Calculated properties

Calculations on Ti3Mo2Pt [P4/mmm] (at 6 GPa) with DFT-r2SCAN (remark: without LO-TO splitting) yield a highest optical phonon frequency at Γ of 312 cm-1.

Calculations on triclinic ordered HgSe₀.₅S₀.₅ [P1] with DFT (LDA) yield a cell volume per atom of 23.1 Å^3/atom.

With AM05, we obtain for cubic Hf₃GeO₈ [P4̄3m] a calculated Eg of 4.36 eV.

Calculations on TiNbCu6 [P4/mmm] with DFT-HSE06 yield a cell volume per atom of 13.1 Å^3/atom.

Calculations on hexagonal LaAg₃Al₂ [P6/mmm] with DFT-r2SCAN yield a bulk resistivity × MFP, c direction of 11.44 10⁻¹⁶ Ω m².

Calculations on alpha-ThSi2-type LaSi₂ with DFT-r2SCAN (remark: without LO-TO splitting) yield a highest optical phonon frequency at Γ of 426 cm-1.

With DFT-PBEsol, we obtain for HfZrO4 [I-4m2] (+0.75% biaxial strain in the (001) plane) a strain energy of 1.263 meV atom⁻¹ and a mean in-plane stress σ∥ (positive = tensile) of 2.079 GPa.

With DFT-r2SCAN, we obtain for NiPtAl2 [P4/mmm] (remark: without LO-TO splitting) a highest optical phonon frequency at Γ of 344 cm-1.

With DFT-PBEsol, we obtain for tetragonal ordered WGe₀.₂₅Si₁.₇₅ [P4mm] a lowest zone-center optical phonon frequency (negative if imaginary) of 135.9 cm-1, a phonon-induced electrical resistivity parallel to the basal plane at 300 K of 14.86 uOhm cm, a phonon-limited electrical resistivity ρc at 300 K of 9.737 uOhm cm, an electron-phonon interaction constant lambda of 0.099 and a mean free path le of conduction electrons at 300 K of 38.15 nm.

Calculations on trigonal Sn₇Ge₃PbSi [P3m1] with DFT (LDA) yield a calculated Eg of 0.00 eV.

Calculations on tetragonal AuLiCuPSe₄ [I4̄] (under uniaxial strain of +1.5% in the [001] direction) with DFT-HSE06 yield a lowest zone-center optical phonon frequency (negative if imaginary) of 10.82 cm-1.

With DFT-PBEsol, we obtain for orthorhombic NbMo₂Al [Ama2] a cell volume per atom of 15.6 Å^3/atom.

With MACE-MPA-0 (machine-learned potential), we obtain for cubic Pd₇Ir [Fm3̄m] a lowest zone-center optical phonon frequency (negative if imaginary) of 87.53 cm-1.

With PET-MAD-S 1.6+D3(BJ) (machine-learned potential), we obtain for Mg3ZnS4 [I-42m] a cell volume per atom of 21.5 Å^3/atom.

Calculations on beta-SrCN2 [R-3m] (+1.8% shear strain between [11-20] and [0001]) with BEEF-vdW yield a strain energy of 0.099 meV atom⁻¹ and a τ of 0.099 GPa.

Calculations on cubic MgZnZr₆O₂ [Fm3̄m] with PBEsol+U yield a density of electronic states g(E) within roughly 0.4 eV on either side of the Fermi level of 0.920 states/eV per atom, a Hill-averaged shear modulus GH of 24.40 GPa, a VRH Young's modulus of 69.03 GPa, a frequency of the highest optical mode at Γ in the computed cell of 507.0 cm-1, a VRH Poisson's ratio of 0.415 and a polycrystalline longitudinal sound velocity of 5.104 km/s.